Computed values

## hexagonal GeSi2Ti6 in P-62m, (10-10) surface, 17.8 Å film
SG4 results
remark: doubtful: it includes the strain energy of another functional's geometry
surface energy per unit area: 2.62 J/m2

## tetragonal Ru4ScSn6 in I-42m, (001) surface, 9.8 Å film
DFT (r2SCAN) results
surface energy per unit area: 1.57 J/m2

## SrPtGe3 in I4mm, (100) surface, 9.0 Å film
DFT (PBEsol) results
surface energy per unit area: 0.86 J/m2

## TiVRuSn in F-43m, (110) surface, 8.9 Å film
MACE-MPA-0 (machine-learned potential) results
surface energy per unit area: 1.73 J/m2

## orthorhombic AlCa2Si in Amm2, (010) surface, 15.5 Å film
DFT (LDA) results
surface energy per unit area: 1.03 J/m2

## rhombohedral InNTi2 in R-3m, (11-20) surface, 4.6 Å film
DFT (LDA) results
remark: doubtful: it includes the strain energy of another functional's geometry
surface energy per unit area: 2.17 J/m2

## 2H-BaNiO3 in P63/mmc, (11-20) surface, 5.6 Å film
r2SCAN+rVV10 results
surface energy per unit area: 1.15 J/m2

## rhombohedral Al6La2PtSi4 in R-3m, (10-11) surface, 7.2 Å film
mBEEF results
remark: doubtful: it includes the strain energy of another functional's geometry
surface energy per unit area: 1.15 J/m2

## CaZn2GaAl in I-4m2, (100) surface, 10.1 Å film
DFT (r2SCAN) results
surface energy per unit area: 1.07 J/m2

## monoclinic Ni4Pd in C2/m, (100) surface, 3.6 Å film
DFT (LDA) results
remark: doubtful: it includes the strain energy of another functional's geometry
surface energy per unit area: 2.89 J/m2

## KNaCdSnS4 in I-4, (100) surface, 13.9 Å film
r2SCAN+rVV10 results
surface energy per unit area: 0.43 J/m2

## tetragonal AlHf4P in I422, (100) surface, 6.5 Å film
MACE-MPA-0 (machine-learned potential) results
surface energy per unit area: 2.02 J/m2

## tetragonal CuH2Ti2 in I4/mmm, (100) surface, 7.8 Å film
OFR2 results
remark: doubtful: it includes the strain energy of another functional's geometry
surface energy per unit area: 1.95 J/m2

## orthorhombic AgBa2Sr in Pnma, (100) surface, 12.7 Å film
DFT (r2SCAN) results
surface energy per unit area: 0.46 J/m2

## tetragonal PtRh5 in P4/mmm, (110) surface, 5.7 Å film
PET-OMAD-S (machine-learned potential) results
surface energy per unit area: 2.49 J/m2

## trigonal Cu2LaSi2Y in P-3m1, (11-20) surface, 8.3 Å film
DFT (r2SCAN) results
remark: doubtful: the cells may differ in a second way, such as a distortion that only some of them made, so their differences needn't come from the stated change
surface energy per unit area: 1.51 J/m2

## orthorhombic BaGa2InZn in Imm2, (100) surface, 11.3 Å film
DFT (PBEsol) results
surface energy per unit area: 0.79 J/m2

## orthorhombic Ba2Bi2Cd in Cmc2_1, (100) surface, 7.5 Å film
MACE-MPA-0 (machine-learned potential) results
surface energy per unit area: 0.51 J/m2

## NaBi3O4Br2 in Amm2, (110) surface, 7.8 Å film
DFT (r2SCAN) results
surface energy per unit area: 0.60 J/m2

## orthorhombic As2GaIn in Pmc2_1, (110) surface, 3.6 Å film
DFT (PBEsol) results
surface energy per unit area: 0.46 J/m2

## rhombohedral GaInO2 in R-3m, (11-20) surface, 7.5 Å film
SevenNet-0 (machine-learned potential) results
surface energy per unit area: 0.62 J/m2

## TaMo in P4/nmm, (100) surface, 9.6 Å film
DFT (PBEsol) results
surface energy per unit area: 3.61 J/m2

## cubic CoCu2 in Fm-3m, (111) surface, 15.6 Å film
MACE-MPA-0 (machine-learned potential) results
surface energy per unit area: 0.85 J/m2

## rhombohedral BiO6ScSr2 in R-3, (11-20) surface, 11.6 Å film
vdW-DF results
remark: doubtful: it includes the strain energy of another functional's geometry
surface energy per unit area: 1.14 J/m2

## tetragonal CoLaNiP2 in I-4m2, (100) surface, 5.7 Å film
r2SCAN+rVV10 results
remark: doubtful: it includes the strain energy of another functional's geometry
surface energy per unit area: 1.71 J/m2

## monoclinic Bi2GeSe5Sn in Cm, (010) surface, 5.8 Å film
HISS+SOC results
remark: doubtful: it includes the strain energy of another functional's geometry
surface energy per unit area: 0.05 J/m2

## Cs2Li3At5 in C2/m, (010) surface, 7.2 Å film
PET-MAD-S 1.6 (machine-learned potential) results
surface energy per unit area: 0.13 J/m2

## hexagonal As2AuTi6 in P-62m, (10-10) surface, 18.2 Å film
DFT (PBEsol) results
surface energy per unit area: 2.08 J/m2

## hexagonal CaPbZn in P6_3mc, (11-20) surface, 11.8 Å film
PET-OMAD-S (machine-learned potential) results
surface energy per unit area: 0.75 J/m2

## trigonal CNNb2 in P3m1, (11-20) surface, 7.7 Å film
DFT (PBEsol) results
surface energy per unit area: 2.92 J/m2

## rhombohedral Rh4Sc3Zn in R-3m, (10-10) surface, 6.4 Å film
PET-OMat-S (machine-learned potential) results
surface energy per unit area: 1.75 J/m2

## trigonal Bi4Pt3Te2 in P31m, (10-10) surface, 18.3 Å film
HISS results
remark: doubtful: it includes the strain energy of another functional's geometry
surface energy per unit area: 0.65 J/m2